compound	symmetry	system	method	remark	isotropic hyperfine coupling constant of ¹⁷⁷Hf [MHz]	dipolar ¹⁷⁷Hf hyperfine coupling constant T (A∥ = a_iso + 2T) [MHz]
HfZrO4	Pc	Al on Hf's site next to Si on Hf's site, polar orthorhombic phase, Hf and Zr in alternate (001) planes, charge 0, spin 1/2, about C1 symmetry, nucleus: Hf with 7 O at 2.05 to 2.37 Å, 3.6 Å from the atom with the most spin	PBEsol on HSE06 geometries	a lower, rearranged state exists; the isotropic part lacks core polarization	-8.84	0.77
HfO2 (hafnium(IV) oxide)	#29	defect pair of the O vacancy and a substitutional Ti impurity at the Hf site, charge -2, spin 1, on the O site with 4 Hf at a mean 2.18 Å, about C1 symmetry, nucleus: Hf with 6 O at 2.03 to 2.23 Å, 3.72 Å from the atom with the most spin	PBEsol on HSE06 geometries	hardly checked against measurements for such a metal; the electron may be partly the host's own; the isotropic part lacks core polarization	7.20	0.90